Simulation summary

With MACE-MPA-0 (machine-learned potential), we obtain for sodium thallium bromide (NaTl3Br4) (space group Cmmm, #65) (+3% [010] uniaxial strain, lateral dimensions fixed) an energy relative to the unstrained cell of 3.286 meV/atom and a uniaxial stress, positive in tension of 0.894 GPa.
With HSE06 hybrid DFT, we obtain for calcium magnesium telluride (CaMgTe2) (space group R-3m, #166) (-1.2% (0001) biaxial strain) a calculated band gap of 2.35 eV.
Calculations on montroydite (HgO) (space group Pnma, #62) (-2% (001) biaxial strain) with rVV10 (remark: without LO-TO splitting) yield a top optical phonon of 526 cm⁻¹.
With HISS+SOC, we obtain for Hf2SeTe5Zr (space group P3m1, #156) (under 2 GPa pressure) a calculated band gap of 0.00 eV.
Calculations on lithium tantalum ruthenium silicide (LiTaRuSi) (space group F-43m, #216) with SCAN yield a mean electron mass of 0.33 electron masses.
With vdW-DF3-opt2, we obtain for indium gallium zinc oxide (InGaZnO4) (space group R3m, #160) (-3% (0001) biaxial strain) an energy relative to the unstrained cell of 21.08 meV/atom and a mean in-plane stress, positive in tension of -9.470 GPa.
With DD-RSH-CAM+SOC, we obtain for Br2Se2Zr (space group C2/m, #12) (-2.4% (001) biaxial strain) a calculated smallest direct gap of 2.526 eV.
With rVV10, we obtain for SSb (space group P-3m1, #164) (+0.75% shear, axes [11-20] and [0001]) a lowest optical phonon at the zone centre (negative if imaginary) of 16.60 cm⁻¹.
Calculations on the Hg-Pd-Cu compound Hg2PdCu3 (space group P-3m1, #164) with HSE06 hybrid DFT yield a calculated band gap of 0.00 eV.
With DFT (PBEsol), we obtain for the Pd-In-Al compound Pd2InAl (space group Fm-3m, #225) (remark: without LO-TO splitting) a top optical phonon of 214 cm⁻¹.
With r2SCAN meta-GGA, we obtain for lutetium scandium aluminum sulfide (LuScAl4S8) (space group C2/m, #12) a lowest optical phonon at the zone centre (negative if imaginary) of 88.58 cm⁻¹.
Calculations on cadmium mercury zinc telluride (Cd3HgZn2Te6) (space group Cm, #8) (+3% (100) biaxial strain) with rev-vdW-DF2 yield a calculated smallest direct gap of 0.207 eV.
Calculations on sodium barium lanthanum chloride (NaBaLaCl6) (space group P3, #143) with DFT (PBEsol) yield a static permittivity of 9.5.
With PBEsol on HSE06 bands + SOC, we obtain for tin platinum sulfide (SnPtS4) (space group P-3m1, #164) an electron mobility at 300 K (mean over directions) of 101.4 cm²/(V s), an electron mobility at 300 K (in the basal plane) of 119.0 cm²/(V s) and an electron mobility at 300 K (along c) of 66.29 cm²/(V s).
With PET-OMat-S (machine-learned potential), we obtain for Rh2NiGe (space group P4/mmm) a bulk modulus of 207 GPa.
Calculations on ScZrRuPt (space group F-43m) (-1% biaxial strain in the (001) plane) with DFT (PBEsol) (remark: without LO-TO splitting) yield a top optical phonon of 252 cm⁻¹.